monoclinic hafnium oxide, H–vacancy complex (H_i–V_O) by DFT (r2SCAN) → metastable triple donor level (3+/2+) above E_v 2.75 eV
ZrTaN (P4/nmm), N migration by the vacancy mechanism, path: the easiest that leads in all three directions by r2SCAN on a learned potential's paths → E_m (3D) 3.79 eV
β-Si3N4 (P63/m), vacancy of Si next to interstitial O by DFT (r2SCAN) (remark: v_Si–O_i(0) can rearrange into a lower defect; v_Si–O_i can rearrange into a lower defect; v_Si can rearrange into a lower defect) → pair binding energy (positive if bound) for V_Si× + O_i× ⇌ (V_Si–O_i)× 2.47 eV
AlVO4 (aluminum vanadate) (P-1), interstitial H (H_i) by DD-RSH-CAM → donor level (+/0) above E_v 3.07 eV, donor level (+/0) below E_c 3.54 eV